DFT results

At the HSE06 hybrid DFT level, C16H24N2NiO10S2 in P-1 shows a calculated smallest valence-to-conduction band separation at the same k-point of 3.91 eV.